First-principles data

transition-state theory on optB88-vdW//r2SCAN+rVV10 run on non-crystalline Si3N4 with 4.3 surface NH2 and 4.3 surface NH per square nanometer, reaction N-H* + HfCp(OMe)3 → N-Hf(OMe)3* + CpH (HfCp(OMe)3 = (cyclopentadienyl)trimethoxohafnium), 1.16 nm² slab cell, gas phase at 10 Pa (remark: r2SCAN+rVV10 missed its lab check on sticking probabilities; its edge-sharing tetrahedra may be unusually reactive; one patch of a glass that a learned potential made; the slab has a lower form; with estimated vibrations) finished: common logarithm of the forward reaction rate coefficient (per second, from the adsorbed state) at 250 °C = 3.3
transition-state theory on rev-vdW-DF2//r2SCAN+rVV10 run on bare ruthenium(0001), reaction Ru(tmm)(CO)3 → Ru(tmm)(CO)2* + CO* (Ru(tmm)(CO)3 = tricarbonyl(trimethylenemethane)ruthenium) at a full inhibitor layer of benzaldehyde (bound by benzaldehyde → C7H5O* + ½ H2; 2.5 per nm²), 1.57 nm² slab cell, gas phase at 10 Pa (remark: not checked against measurements; from a constrained structure, not a true saddle; other bonds change too; the inhibitors move aside, over an unknown barrier; the top may be a constrained point on the way into the layer; with estimated vibrations) finished: common logarithm of the forward reaction rate coefficient (per second, from the adsorbed state) at 250 °C = -11.9
transition-state theory on rev-vdW-DF2//r2SCAN+rVV10 run on pristine TiN(100), reaction AlMe2(OiPr) → AlMe(OiPr)* + Me* (AlMe2(OiPr) = isopropoxodimethylaluminium), 1.16 nm² slab cell, gas phase at 10 Pa (remark: this method missed its lab check on sticking probabilities; with estimated vibrations) finished: common logarithm of the forward reaction rate coefficient (per second, from the adsorbed state) at 250 °C = -6.1
transition-state theory on optB88-vdW//r2SCAN+rVV10 run on amorphous MoO3 with 4.1 × 10¹⁴ OH/cm² (model of Mo native oxide), reaction O-H* + MoO2Cl2 → O-MoOCl2(OH)*, 1.46 nm² slab cell, gas phase at 10 Pa (remark: r2SCAN+rVV10 missed its lab check on sticking probabilities; an approximate top, which may be no true saddle; one patch of a glass that a learned potential made; with estimated vibrations) finished: common logarithm of the forward reaction rate coefficient (per second, from the adsorbed state) at 250 °C = 7.8
transition-state theory on rev-vdW-DF2//r2SCAN+rVV10 run on amorphous Ta2O5 with 4.7 OH per nm², reaction Ru(PhEt)(Et-chd) → RuC8H12* + C8H10* (Ru(PhEt)(Et-chd) = (1-ethyl-1,4-cyclohexadiene)(ethylbenzene)ruthenium), 1.27 nm² cell, gas at 10 Pa (remark: this method missed its lab check on sticking probabilities; a lower path may exist; crowded by its periodic images; one patch of a glass that a learned potential made; the saddle may be that of another motion; the slab has a lower form; with estimated vibrations) finished: common logarithm of the forward reaction rate coefficient (per second, from the adsorbed state) at 250 °C = -5.0
transition-state theory on optB88-vdW//r2SCAN+rVV10 run on bare Mo(110), reaction GaCl3 → GaCl2* + Cl* at a full inhibitor layer of (dimethylamino)trimethylsilane (bound by SiMe3(NMe2) → SiC5H14N* + ½ H2; 2.0 per nm²), 1.54 nm² cell, gas at 10 Pa (remark: not checked against measurements; a lower path may exist; from a constrained structure, not a true saddle; the inhibitors move aside, over an unknown barrier; the top may be a constrained point on the way into the layer; with estimated vibrations) finished: common logarithm of the forward reaction rate coefficient (per second, from the adsorbed state) at 250 °C = -4.6
transition-state theory on rev-vdW-DF2//r2SCAN+rVV10 run on a-SiO2 slab with 4.1 surface OH per nm², reaction O-[C6H15Si]* + MoO2Cl2 → O-MoOCl2(O[C6H15Si])* at a full inhibitor layer of butyl(dimethylamino)dimethylsilane (bound by SiMe2(nBu)(NMe2) + H* → SiC6H15* + C2H7N; 2.1 per nm²), less one molecule per cell,, 1.45 nm² slab cell, gas phase at 10 Pa (remark: not checked against measurements; an unconfirmed saddle; one patch of a glass that a learned potential made; the slab has a lower form; with estimated vibrations) finished: common logarithm of the forward reaction rate coefficient (per second, from the adsorbed state) at 400 °C = 1.1
transition-state theory on optB88-vdW//r2SCAN+rVV10 run on bare tungsten(110), reaction Hf(MeCp)2Me(OMe) → C14H19HfO* + H* (by C-H scission; Hf(MeCp)2Me(OMe) = methoxo(methyl)bis(methylcyclopentadienyl)hafnium) at a full inhibitor layer of butylphosphonic acid (bound by BuPO3H2 → PC4H10O3* + ½ H2; 5.4 per nm²), less one molecule per cell,, 1.48 nm² slab cell, gas phase at 10 Pa (remark: not checked against measurements; from a constrained structure, not a true saddle; the reference layer relaxed to a lower form; with estimated vibrations) finished: common logarithm of the forward reaction rate coefficient (per second, from the adsorbed state) at 250 °C = -31.9
transition-state theory on optB88-vdW//r2SCAN+rVV10 run on amorphous TiO2 with 4.1 OH per nm², reaction O-[C4H12NSi]* + TiCl4 → O-TiCl3* + [C4H12NSi]Cl* at a full inhibitor layer of bis(dimethylamino)dimethylsilane (bound by SiMe2(NMe2)2 + H* → SiC4H12N* + C2H7N; 2.0 per nm²), 1.46 nm² cell, gas at 10 Pa (remark: not checked against measurements; one patch of a glass that a learned potential made; with estimated vibrations) finished: common logarithm of the forward reaction rate coefficient (per second, from the adsorbed state) at 250 °C = 2.5
transition-state theory on optB88-vdW//r2SCAN+rVV10 run on disordered RuO2 layer on Ru(0001), with 3.8 OH per nm² (a model of ruthenium's native oxide), reaction Ru(tmm)(CO)3 → Ru(tmm)(CO)2* + CO* (and then CO leaves to the gas; Ru(tmm)(CO)3 = tricarbonyl(trimethylenemethane)ruthenium), 1.57 nm² cell, gas at 10 Pa (remark: r2SCAN+rVV10 missed its lab check on sticking probabilities; includes a change of the surface's moments; its electronic state is in doubt; one patch of a glass that a learned potential made; the adsorbed molecule has a nearly broken bond) finished: common logarithm of the forward reaction rate coefficient (per second, from the adsorbed state) at 250 °C = 4.3
transition-state theory on rev-vdW-DF2//r2SCAN+rVV10 run on amorphous HfO2 with 6.7 OH per nm², reaction O-H* + HfCp(NMe2)3 → O-Hf(C5H5)(NMe2)2* + HNMe2 (HfCp(NMe2)3 = (cyclopentadienyl)tris(dimethylamido)hafnium) at a full inhibitor layer of pyrrole (bound by pyrrole + OH* → C4H4N* + H2O; 3.3 per nm²), less one molecule per cell,, 1.19 nm² cell, gas at 10 Pa (remark: not checked against measurements; an unconfirmed saddle; one patch of a glass that a learned potential made; with estimated vibrations) finished: common logarithm of the forward reaction rate coefficient (per second, from the adsorbed state) at 250 °C = -4.7
transition-state theory on optB88-vdW//r2SCAN+rVV10 run on amorphous Al2O3 with 7.2 OH per nm², reaction [C6H5N]H* + HfCl4 → [C6H5N]HfCl3* + HCl at a full inhibitor layer of aniline (bound by aniline + OH* → C6H6N* + H2O; 4.5 per nm²), less one molecule per cell,, 1.11 nm² cell, gas at 10 Pa (remark: not checked against measurements; one patch of a glass that a learned potential made; the slab has a lower form; with estimated vibrations) finished: common logarithm of the forward reaction rate coefficient (per second, from the adsorbed state) at 250 °C = -3.0